Computed values

| crystal | space group | system | functional | remark | result |
|---|---|---|---|---|---|
| SnNb8 | I4/mmm, tetragonal | (110) slab, d_slab = 13.9 Å | HSE06 hybrid DFT | doubtful: it includes the strain energy of another functional's geometry | γ_surf 2.73 J m⁻² |
| In2Ni6N | Fm-3m, cubic | (111) slab, d_slab = 4.3 Å | DFT (PBEsol) | - | work function 4.86 eV |
| In3Se2 | R-3m, rhombohedral | selenium-site phosphorus, substituted fraction x = 1/14 | r2SCAN meta-GGA | - | lattice parameter a 4.096 Å; lattice parameter c 27.33 Å; average distance from the impurity site to the 6 nearest atoms 2.797 Å; relative change in volume per atom -1.879 % |
| ScAcO3 | Imma, orthorhombic | - | HISS | - | theoretical largest spacing between adjacent energy levels near the Fermi level 6.487 eV; theoretical gap between the highest occupied and lowest unoccupied levels 6.487 eV |
| Cu2AgCa2 | C2/c, monoclinic | (010) slab, d_slab = 11.1 Å | HISS | - | theoretical energy band gap 0.00 eV |
| weberite-type Ag2Te2O7 | - | tellurium-site vanadium (site 2 of 2), substituted fraction x = 1/8 | r2SCAN meta-GGA | - | substitution energy -5.00 eV |
| Cr2Ti3C2N3 | R-3m, rhombohedral | neutral carbon vacancy, calculated in a cell of 40 atoms | HSE06 hybrid DFT | - | net μ_spin per cell 18.02 Bohr magnetons; largest local spin magnetic moment μ_spin 2.505 Bohr magnetons |
| ordered MgSe0.5Te0.5 | R-3m, rhombohedral | (11-20) slab, d_slab = 6.0 Å | TASK | - | conduction band minimum below the vacuum level 2.67 eV |
| AlB2 | P6/mmm, hexagonal | (10-11) slab, d_slab = 6.1 Å | DFT (PBEsol) | - | γ_surf 1.92 J m⁻² |
| SnAl2Sr3O9 | P-3m1, trigonal | aluminum-site silicon, 25% Si doping | r2SCAN meta-GGA | - | lattice parameter a 5.456 Å; lattice parameter c 6.711 Å; average distance from the impurity site to the 6 nearest atoms 1.810 Å; relative change in volume per atom -1.875 % |
| Zr3SiS8 | P-3m1, trigonal | - | r2SCAN+rVV10 | - | cell volume per atom 21.8 Å³ per atom |
| SrZn11 | I41/amd | - | DFT (PBEsol) | - | E_f -0.18 eV per atom |